Computed values

LDA predicts that a (010) slab of MgBaF4 [Cmcm] (7.2 Å thick film) has an EA of 1.99 eV. r2SCAN+rVV10 predicts that CoIrTa [P63/mmc] has an E_form of -0.43 eV per atom. r2SCAN+rVV10 gives a sheet of GeBiSbTe4 [C2/m] (2 layers) an average nearest-neighbor distance of 2.981 Å, a thickness between the outermost atoms of 24.86 Å and a mean layer spacing of 13.93 Å. r2SCAN+SOC gives Mg2Ge [P4/nmm] an electronic DOS in a window of about ±0.4 eV centered on the Fermi energy of 0.247 states/eV per atom. GGA-PBEsol predicts that a slab cut parallel to the (001) plane of Al2CoY (ca. 14 Å thick, outermost aluminum exchanged for silicon) has a vacuum work function of 4.34 eV. r2SCAN+SOC gives a (100) slab of AlIn4PSb4 [Imm2] (6.7 Å thick film) a calculated min. direct gap of 0.715 eV. rSCAN predicts that the (100) surface of GaAl4N5 [I-4] (13.9 Å film) has a calculated min. direct gap of 1.286 eV. SevenNet-l3i5 (machine-learned potential) gives Cu at the Ta position in TaAs [I41md] (1 of 18 replaced) a ΔE_sub of 1.94 eV. PBEsol+DMFT predicts that Hf at the Zr position in L21 AlCo2Zr (1 of 8 replaced) has a maximum long-time d-shell magnetic moment in the paramagnetic phase of 0.386 μB and a largest instantaneous d-shell moment m_inst of 1.431 μB. PET-MAD-S 1.6 (machine-learned potential) gives In4Ag3CuTe8 [R3m] an elastic constant C44 of 8.21 GPa, a max. Γ phonon freq. (computed cell) of 191.3 1/cm, a formation energy referenced to the R3m phases of CuInTe2 and AgInTe2 of -1.297 meV per atom, a ν_VRH of 0.361, a longitudinal wave velocity of the polycrystalline aggregate of 3.036 km/s and a polycrystalline transverse sound velocity of 1.415 km/s. GW (G0W0 from PBEsol) gives a neutral Mo antisite on the W site in MoWAs2Br2 [P3m1] (calculated in a cell of 24 atoms) a calculated largest spacing between adjacent energy levels near the Fermi level of 0.818 eV and a calculated energy of the lowest unoccupied state relative to the highest occupied state of 0.818 eV. GGA-PBEsol predicts that a sheet of SbNbSe4 [C2/m] (1 layer) has a vacuum work function of 5.34 eV. r2SCAN+D3(BJ)-ATM predicts that a neutral Al vacancy in AlBNP [Pmc21] (64-atom cell, from the pure elements) (remark: doubtful: the cell isn't fully relaxed) has a ΔE_f of 4.48 eV. N12 gives PbSnLi4I8 [P-1] an electron band mass of 0.29 mₑ. HSE06 gives a (110) slab of NiPtFe4 [Pmmm] (4.2 Å thick film) an electronic DOS in a window of about ±0.2 eV centered on the Fermi energy of 0.334 states/eV per atom and a highest spin moment of any atom of 3.387 μB. vdW-DF2 gives a (010) slab of AgCa5 [C2/m] (7.7 Å thick film) an electronic DOS in a window of about ±0.2 eV centered on the Fermi energy of 0.850 states/eV per atom.